| Crystal | Space group | System | Theory | Remark | Result |
|---|---|---|---|---|---|
| α-aluminum(III) oxide | R$\bar{3}$c | As on the O site (AsO), lowest formation energy configuration for each q | r2SCAN meta-GGA | not checked against measurements | (0/1−) level relative to the valence band maximum 3.92 eV; linear pressure coefficient of ε(0/-1) − E$_{VBM}$ 19 meV/GPa; pressure dependence of the (0/-1) level depth below E$_{C}$, d(E$_{C}$ − E$_{T}$)/dP 31 meV/GPa |
| non-crystalline InGaZnO$_{4}$ | - | Ga atom (bonded to 4 O; 2.76 Å from the defect) at an O vacancy holding two H (charge 0; as two H on metals; the missing O was bonded to 3 In and 1 Zn; nearest metals Zn at 1.9 Å, In at 2.2 Å, In at 2.2 Å, In at 2.3 Å and Zn at 3.0 Å) | LAK on r2SCAN geometries | such values missed their lab check; a learned potential made the glass | C_Q (e²qQ/h) of ⁷¹Ga -18.4 MHz |
| diamond cubic Si | Fd-3m | Bi on Si's site, charge +1 | DFT (PBEsol) | from a small supercell, whose images affect the defect strongly | Bi–Si interatomic distance (4 closest Si neighbours) 2.62 Å; stretching force constant between bismuth and each of its 4 nearest silicon atoms 7.2 eV/Å² |
| bulk GaAs (F-43m) in which C substitutes for 6.25% of the As (N_C = 1.4×10²¹ cm⁻³) | - | neutral dopants in a periodic supercell, undoped r2SCAN lattice parameters | r2SCAN meta-GGA | the same calculation in HSE06 missed its lab check | effect of spin-orbit interaction on the optical effective mass m*$_{opt}$ (pure host, rigid bands, equal hole count) 17 % |
| clean (111) surface of copper | - | reaction Hf(NO3)4 → HfN4O12* (with its ring open) at a full inhibitor layer of butanethiol (bound by BuSH → C4H9S* + ½ H2; 6.1 per nm²), 1.48 nm² slab cell, gas phase at 10 Pa | transition-state theory on r2SCAN+rVV10 | not checked against measurements; a higher saddle may lie on the way; a product has no bond to the surface, and might desorb; a surface atom is drawn up, over an unknown barrier; an unconfirmed saddle; with estimated vibrations | log10 k$_{r}$ (reverse reaction, k$_{r}$ in s⁻¹) at 250 °C -3.2 |
| O vacancy decorated with 2 H near the interface of amorphous SiO$_{2}$ on amorphous InGaZnO$_{4}$ (model no. 2) | - | 0.5 Å into the a-InGaZnO$_{4}$ from interface 2 | r2SCAN meta-GGA | one site in one model; the defect moves or rebonds away from this site; a lower structure may be missing; the passivant doesn't stay bonded at the defect; a nearby site is lower; a lower state of another sort isn't counted; includes a wider rearrangement of the stack; an unsure charge correction; not checked against measurements | reaction energy for defect passivation using H$_{2}$ molecules as source or sink of atoms, Fermi level at the middle of the amorphous InGaZnO$_{4}$ band gap (exothermic negative) -1.63 eV |
| uncovered amorphous HfO$_{2}$ surface | - | reaction Hf(acnac)* + Hacnac(g) → Hf(acnac)2* + H* (on O) (acnac = 4-iminopent-2-en-2-olate) at a top Hf atom (originally bonded to 5 O), cell area 1.19 nm² | ωB97M-V//r2SCAN+rVV10 | not checked against measurements; a state may be metastable; one patch of a glass that a learned potential made | reaction energy of the ligand uptake step -1.11 eV |
| pristine iridium (111) substrate | - | Cl atom (bonded to Mo, and to Ir of the surface; Cl-Mo 2.72 Å, Cl-surface Ir 2.38 Å) of intact adsorbed MoO2Cl2, surface coverage 0.98 nm⁻² | r2SCAN ΔSCF on r2SCAN+rVV10 geometries | its lab check passed, but had no case like this; partly dissociated, with a bond stretched by over 18%; at best metastable, as a reacted form is lower | Fermi-referenced Cl 2p3/2 XPS binding energy calibrated to a single measured peak 197.64 eV |
| alpha-quartz SiO2 | P3221 | Cr on Si's site, charge 0, spin 1, about C2 symmetry, nucleus: O with 2 Si at 1.61 to 1.62 Å, 3.53 Å from the atom with the most spin, mean of 2 alike | DD-PBE0 on HSE06 geometries | - | isotropic ¹⁷O hyperfine constant A$_{iso}$ -0.42 MHz; electron–nuclear dipolar coupling constant T for ¹⁷O (A∥ = A$_{iso}$ + 2T) -0.28 MHz; e²qQ/h for ¹⁷O -5.51 MHz; net spin within the atom's Voronoi cell 0.001 electrons |
| native copper oxide, modeled as Cu$_{2}$O(100) with 5.6 bridging OH groups per nm², versus amorphous SiO$_{2}$ with 4.1 OH groups per nm² | - | initial uptake of pentakis(dimethylamido)tantalum with no inhibitor, precursor partial pressure 10 Pa | transition-state theory on optB88-vdW//r2SCAN+rVV10 (no better than guessing on published processes) | r2SCAN+rVV10 missed its lab check on sticking probabilities; first steps on ideal surfaces, not a film's selectivity; one patch of a glass that a learned potential made; the slab has a lower form; this approach missed its lab check on selectivity | log₁₀ of the uptake-rate ratio of oxidized Cu to SiO$_{2}$ at 150 °C 0.0; log₁₀ of the uptake-rate ratio of oxidized Cu to SiO$_{2}$ at 250 °C -0.1; log₁₀ of the uptake-rate ratio of oxidized Cu to SiO$_{2}$ at 350 °C -0.9 |
| InGaZnO4 (R3m) with Sc on 25% of the Ga sites (3.1×10²¹ cm⁻³) | - | crystal with Ga and Zn in separate layers, periodic array of neutral dopants, at the undoped r2SCAN lattice, no spin-orbit coupling | r2SCAN meta-GGA | not checked against measurements | ratio of free-carrier concentration in the host bands to dopant concentration 0.00 |
| the reaction CH3Cl* → CH3* + Cl* on Ru(0001) | - | - | r2SCAN+rVV10//rev-vdW-DF2 | the same calculation in rev-vdW-DF2 missed its lab check | reaction barrier measured from the adsorbed reactant 0.63 eV; E$_{TS}$ relative to the gas-phase reactant -0.17 eV |
| polar o-Hf$_{0.5}$Zr$_{0.5}$O$_{2}$ co-doped on the cation sublattice with Y (6.25%) and Ta (6.25%) | - | zero external stress, single Hf$_{14}$Zr$_{14}$Y$_{2}$Ta$_{2}$O$_{64}$ SQS cell, concerted ferroelectric switching by O migration across the cation layers via Pbcm | r2SCAN meta-GGA | not checked against measurements | switching barrier E$_{b}$ 156.2 meV per formula unit; ΔE between final and initial polarization states, E$_{final}$ − E$_{initial}$, with dopants kept on their original sites 0.3 meV per formula unit; P$_{s}$ along c (ΔP/2) 68.8 μC cm⁻² |
| wurtzite AlN with Be on 4.17% of the cation sites and Ge on 4.17% of the cation sites | - | stress-free, one quasi-random Al44Be2Ge2N48 cell | HSE06 hybrid DFT | not checked against measurements | lattice parameter a 3.096 Å; c lattice parameter 4.957 Å |
| Al- and F-doped o-Hf$_{0.5}$Zr$_{0.5}$O$_{2}$ (Pca2₁), Al on 12.5% of cation sites and F on 6.25% of anion sites | - | cell and ions relaxed to zero stress, single Hf$_{14}$Zr$_{14}$Al$_{4}$O$_{60}$F$_{4}$ SQS cell | r2SCAN meta-GGA | not checked against measurements; a more distorted form of the stress-free polar phase is lower | average high-frequency dielectric constant ε$_{∞}$ 4.54 |
| pentatitanium trisilicide | P6$_{3}$/mcm | $\mathrm{Mo_{i}}$ diffusion | RPBE on r2SCAN geometries | not checked against measurements; a lower, disordered structure isn't counted | relative energy of the true interstitial configuration, referenced to the most stable configuration with the atom on a host site 0.23 eV |